First-principles data

- MgO3Ti [C2/m], (001)-oriented surface, 11.8 Å slab: PBE specific surface energy 0.73 J m⁻²
- WMoS3Se [Pm]: HSE06 computed minimum vertical band gap 1.908 eV
- HfS4Se4Sn3 [Pm]: PBE+D3(BJ) cell parameter a 8.726 angstrom, unit-cell edge length b 3.728 angstrom, unit cell dimension c 8.870 angstrom, calculated density 5.653 g/cm3, average nearest-neighbor distance 2.615 angstrom, angle between the a and c axes of the conventional cell 94.92 °
- SnSi5C3Ge3 [P3m1], P substituting for Ge (site 3 of 3), 1 in 9: PBE density of states within about 0.4 eV of the Fermi energy 0.162 states/eV per atom